compound; space group; case; theory; remark; result
isolated Mo adatom on Cu(100) with 25% Ag in the top layer; -; -; RPBE; "the same calculation in r2SCAN+rVV10 missed its lab check on metal adatoms; the adatom is metastable, as it's lower once it enters or rearranges the surface; the added element's arrangement is assumed"; adatom binding energy relative to the free atom (negative = bound) -2.004 eV
Al_Ga with added H near the a-HfO2/a-InGa3Zn2O8 interface; -; 3.0 Å into the a-InGa3Zn2O8 from interface 1; HISS; "one site in one model; shallow levels aren't counted"; most stable charge state over the full EF range of the a-InGa3Zn2O8 bandgap 1 e
Ru(0001) with one hcp-bound O atom per four top-layer Ru atoms (2×2 periodicity); -; Si atom (bonded to 2 Cl, and to O and Ru of the surface) of intact adsorbed SiCl2, adsorbed at an areal density of 0.99/nm²; r²SCAN+rVV10; a bond of the surface opens; "d_min(Si–Cl) 2.04 Å; longest Si–Cl bond length 2.22 Å; bond length between adsorbate Si and surface O 1.65 Å; bond length between adsorbate Si and surface Ru 2.32 Å; height above the topmost non-hydrogen atom of the adsorbate-free surface 0.9 Å"
MoP; P-6m2, No. 187; unsupported (0001) film with a thickness of 3.02 nm, made, 19-atomic-layer slab with two P-terminated surfaces; PBEsol on rescaled r²SCAN geometries; this method missed its lab check on elements' work functions; work function 5.49 eV
2H-AlN; -; C-for-N substitution (CN), overall spin moment 0 μB when the defect charge is +3, 1 μB when it is +2; HISS; "one charge is never the lowest (negative U); a lower electronic state was found; the spin is unsure; such barriers missed their lab check, and real ones can be far lower"; "hole capture barrier Eb (classical, CCD, initial charge state q = +2) 0.07 eV; Marcus barrier for hole capture in charge state +2 0.06 eV"
Al2O3; R-3c; corundum-type structure, in shear on (0001) along [1-100], other stresses relaxed; RPBE; the same calculation in r2SCAN missed its lab check; τ_ideal (true shear stress, first peak) 12.9 GPa
reaction Rh(EtCp)(chd)* → Rh(cyclo[C(CHCH3)CHCHCHCH])(chd)* + H* on Rh(111) precovered with 10.2 H per nm²; -; 1.57 nm² cell, chd: 1,3-cyclohexadiene; optB88-vdW//rev-vdW-DF2; the same calculation in rev-vdW-DF2 missed its lab check on clean surfaces' barriers; "Ea from the adsorbed reactant 0.50 eV; change in transition-state energy from the clean surface, with both energies relative to the gas 0.19 eV"
clean Pd(111); -; etch step HF(g) → F (on 3 Pd) + H (on 3 Pd) (HF breaking its H-F bond), 1.05 nm² surface cell; transition-state theory on rev-vdW-DF2//r²SCAN+rVV10; "not checked against measurements; its electronic state is in doubt"; "log10 r (r in s⁻¹ per free site) from the gas phase at 1 Torr, 25 °C -5.6; log10 r (r in s⁻¹ per free site) from the gas phase at 1 Torr, 250 °C -1.8; log10 r (r in s⁻¹ per free site) from the gas phase at 1 Torr, 600 °C 0.5; common logarithm of the elementary-step rate constant in s⁻¹ at 25 °C, referenced to the adsorbed state -0.2; common logarithm of the elementary-step rate constant in s⁻¹ at 250 °C, referenced to the adsorbed state 4.8"
a-In-Zn-O (cation ratio In:Zn = 5:1); -; "O atom (bonded to 2 In and 2 Zn; 3.80 Å from the defect) at an O vacancy holding one H (charge +1; as H on metal; the missing O was bonded to 3 In and 1 Zn; nearest metals In at 2.0 Å, Zn at 2.5 Å, In at 2.6 Å, In at 2.8 Å and In at 3.0 Å)"; HSE06 on r²SCAN geometries; "such values missed their lab check; a learned potential made the glass"; NQCC C_Q for ¹⁷O -3.24 MHz
monoclinic HfO2; -; Ru at an interstitial site (Ru_i), charge +2, spin 1, about Ci symmetry, nucleus: Hf with 7 O at 2.04 to 2.21 Å, 2.97 Å from the atom with the most spin, mean of 2 alike; HSE06; the ground state is unsure; "∫(ρ↑ − ρ↓) dV over the atom's Voronoi cell -0.001 electrons; Nd↑ − Nd↓ in the atom's PAW sphere -0.001 electrons"
zinc-blende AlAs; F-43m; Ba on Al's site; DD-RSH-CAM; "not converged with the cell's size; this method missed its lab check"; "ε(1+/0) − Ev 0.81 eV; Ec − ε(1+/0) 1.42 eV"
Al; Fm-3m; cleavage through a sheet of interstitial H in the (111) plane, 7.26 H per nm² or 1 per 2 primitive cells of the plane, neutral cell, cut between atomic planes 2.30 Å apart; r2SCAN; not checked against measurements; energy per unit cross-sectional area to cleave into two relaxed surfaces 1.163 J/m2
melt-quenched amorphous InGaZnO4 (quench rate 3 K/ps); -; "O atom (bonded to 2 In, 1 Ga and 1 Zn; 3.19 Å from the defect) at interstitial H (charge +1; as a hydroxyl; nearest metals Ga at 2.3 Å, Ga at 2.4 Å, In at 2.6 Å, Ga at 3.0 Å and Ga at 3.0 Å)"; r2SCAN; "such values missed their lab check; a learned potential made the glass"; "NQCC C_Q for ¹⁷O 2.97 MHz; quadrupolar asymmetry parameter ηQ 0.73"
beta-Si3N4; -; Mn-for-Si substitution (MnSi), overall spin moment 4 μB when the defect charge is -1, 5 μB when it is -2; HISS; such values missed their lab check; "Franck–Condon relaxation energy in charge state -1 after a vertical transition from charge state -2 0.89 eV; Huang–Rhys factor in charge state -1, starting from the geometry of charge state -2 11; effective harmonic phonon energy of the q = -1 potential energy curve in the -1/-2 configuration coordinate diagram 75 meV; Franck–Condon relaxation energy in charge state -2 after a vertical transition from charge state -1 0.91 eV; Huang–Rhys factor in charge state -2, starting from the geometry of charge state -1 12; effective harmonic phonon energy of the q = -2 potential energy curve in the -1/-2 configuration coordinate diagram 70 meV"
gaseous SiH2(NiPr2); -; name: (diisopropylamido)dihydridosilicon; r²SCAN-D4//ωB97X-D3(BJ); not checked against measurements; "vertical ionization energy 6.75 eV; adiabatic ionisation energy 6.12 eV; vertical first electron affinity 0.20 eV; adiabatic electron affinity (EA_a) 0.96 eV; vertical photodetachment energy of the anion 1.69 eV"
PF3* -> PF2* + F* on PtSi(011) with Si termination, in the b < a < c setting; -; -; optB88-vdW//rev-vdW-DF2; not checked against measurements; reaction energy with each species adsorbed separately -1.25 eV
reaction HCl* → Cl* + H* on Al-terminated θ-CuAl2(001) precovered with 5.5 Cl per nm²; -; surface cell area 1.46 nm²; RPBE//rev-vdW-DF2; the clean surface's value is doubtful; change in transition-state energy from the clean surface, with both energies relative to the gas 0.45 eV
an isolated pair of neutral Te and Tl atoms; -; lowest electronic state found, relative to the separate atoms; scalar-relativistic ωB97M-V; not checked against measurements; "E_int at R = 0.4 Å 9006.7 eV; E_int at R = 0.45 Å 6320.8 eV; E_int at R = 0.5 Å 4595.4 eV; E_int at R = 0.6 Å 2591.4 eV; E_int at R = 0.7 Å 1508.6 eV; E_int at R = 0.8 Å 914.4 eV"
amorphous SiO2 with a surface Si-CH3 density of 4.1 nm⁻²; -; "Si atom (in a molecule with no bond to the surface; bonded to 2 H and 2 N) of intact adsorbed SiH2(NEt2)2, adsorbed at an areal density of 0.69/nm²"; r²SCAN ΔSCF on r²SCAN+rVV10 geometries; "not checked against measurements; one small patch, and a learned potential made the glass"; "core-level Si 2p3/2 binding-energy shift (relative to Si bonded to 2 H and 2 N in gaseous SiH2(NEt2)2) -0.78 eV; initial-state part of the Si 2p3/2 shift (relative to Si bonded to 2 H and 2 N in gaseous SiH2(NEt2)2) -0.21 eV; final-state (screening) part of the Si 2p3/2 shift (relative to Si bonded to 2 H and 2 N in gaseous SiH2(NEt2)2) -0.57 eV"
O vacancy occupied by two H in amorphous In-Ga-Zn oxide with In:Ga:Zn = 5:1:6; -; site-averaged, Fermi level at the conduction band minimum (n-type limit), ½O2 and ½H2 references; HSE06; "a learned potential made the glass; not checked against measurements; some of its traps are shallow in r2SCAN, and may ionise in a larger cell"; E^f (q = 0) 3.36 eV
gaseous ZnMeI; -; name: iodo(methyl)zinc; ωB97X-D3(BJ); -; "E_ZPE 0.991 eV; lowest harmonic vibrational frequency 106 1/cm; ω_max (harmonic) 3152 1/cm"
gas-phase ion-pair formation e⁻ + AlH2(NEt2) → AlH2⁻ + NEt2⁺ (rearranged) + e⁻; -; -; r²SCAN-D4//ωB97X-D3(BJ); not checked against measurements; thermochemical onset at 0 K 8.03 eV
gas-phase reaction PH2(OiPr) → PH2(OH) + propene; -; -; PBE0-D3(BJ); -; "modulus of the imaginary harmonic frequency of the transition structure 1444 1/cm; length of the C-H bond being cleaved at the first-order saddle point 1.285 Å; length of the O-C bond being cleaved at the first-order saddle point 2.137 Å; d(O-H) of the forming bond in the transition state 1.367 Å"
4H-SiC; P63mc; Ti on Si's site next to a vacancy of C, on the hexagonal site of C and the quasi-cubic site of Si, net spin 0 μB at charge +2 and 1 μB at charge +1; HSE06; -; "generalised configuration coordinate offset ΔQ between the +2 and +1 charge states 1.35 amu^½ Å; peak atomic displacement for the +2/+1 charge-state pair 0.14 Å"
CoSi2; Fm-3m, No. 225; unsupported (111) film with a thickness of 1.23 nm, made, 12-atomic-layer slab, both surfaces Si-terminated, unrelaxed spacing of 0.77 Å to the subsurface Co layer, ordered N adlayer (8.2 atoms/nm²) on the top surface, T = 300 K, transport along [10-1]; r2SCAN; "not checked against measurements; the adsorbed layer is unstable against desorbing as molecules"; "ballistic conductance per unit width for a Fermi level shift of -0.2 eV 10.7 G₀/nm; ballistic conductance per unit width for a Fermi level shift of -0.1 eV 11.0 G₀/nm; ballistic conductance per unit width for a Fermi level shift of +0.1 eV 10.2 G₀/nm; ballistic conductance per unit width for a Fermi level shift of +0.2 eV 9.26 G₀/nm"
non-crystalline Ta2O5 with 4.7 surface OH groups per square nanometer; -; reaction O-H* + MoOF4 → O-MoOF3* + HF, supercell area 1.27 nm², p_gas = 10 Pa; transition-state theory on HSE06-D3(BJ)//r²SCAN+rVV10; "r2SCAN+rVV10 missed its lab check on sticking probabilities; a lower path may exist; a proton moves first, over the path's highest saddle; one patch of a glass that a learned potential made; the slab has a lower form; with estimated vibrations"; "log kb (base 10, backward reaction, s⁻¹) at 250 °C 6.7; log10 of the reaction probability at 250 °C 0.0"
aqueous half-reaction [Cu(SO4)2(H2O)4]²⁻ + e⁻ ⇌ [Cu(SO4)2]³⁻ + 4 H2O; -; ligand, in any protonation state: sulfate; PBE0-D3(BJ)/SMD//B3LYP-D4 with 12 explicit outer waters; the method's mean absolute error on like measurements is 0.19 V; standard reduction potential E° versus the standard hydrogen electrode -0.04 V
hexagonal La2O3; -; Fe-for-La substitution (FeLa), energetically preferred configuration in each charge state; HSE06; "the supercell may bias an open shell's anisotropy; a charge isn't stable at this strain; not checked against measurements"; ε(+1/0) − E_VBM at -2% biaxial (001) strain 0.587 eV
vacancy-compensated Gd-doped Pca2₁ Hf0.5Zr0.5O2, Gd on 12.5% of cation sites and vacancies on 3.12% of O sites; -; (001)-oriented film at +2% biaxial strain, single Hf14Zr14Gd4O62 special quasirandom structure; PBEsol; not checked against measurements; "orientationally averaged static dielectric constant, clamped cell 27.4; κ along the surface normal of the film (static, fixed strain) 29.6; mean optical dielectric constant 5.15; static relative permittivity εr along the long axis a at constant strain 22.9; εb at fixed strain (static) 29.8; static dielectric tensor component ε33 at fixed strain, with 3 along the polar axis c 29.6"
SiCl-covered Ir(111); -; surface cell area 1.03 nm²; optB88-vdW//rev-vdW-DF2; -; "adlayer energy of formation normalized per adsorbate, 7.8 adsorbates per nm², reference gases SiH4, HCl and H2 -2.76 eV; adlayer energy of formation normalized per adsorbate, 8.7 adsorbates per nm², reference gases SiH4, HCl and H2 -2.55 eV; adlayer energy of formation normalized per adsorbate, 9.7 adsorbates per nm², reference gases SiH4, HCl and H2 -2.28 eV"
hydroxylated wurtzite ZnO(0001) with 5.6×10¹⁴ cm⁻² bridging OH groups; -; "reaction O-H* + O-Sn(NMe2)3* → (O)2Sn(NMe2)2* + HNMe2 (later ligand exchange; following O-H* + Sn(NMe2)4 → O-Sn(NMe2)3* + HNMe2; the grafted Sn is bonded to one O and one OH of the surface), 1.08 nm² surface cell"; rev-vdW-DF2//r²SCAN+rVV10; "r2SCAN+rVV10 missed its lab check on barriers; the polar slab has an unscreened field"; "energy barrier 0.43 eV; Eb,rev referenced to the adsorbed products 0.82 eV; energetic span δE, max(Ej − Ei) with state j after state i, desorption included 0.78 eV"
homogeneous gas reaction SnCl4 + SiH3 → SnCl3 + SiH3Cl (abstraction route); -; -; r²SCAN-D4//ωB97X-D3(BJ); the same calculation in ωB97M-V missed its lab check on activation energies; enthalpy of the doublet transition state relative to the separated reactants at 298 K -4.6 kJ/mol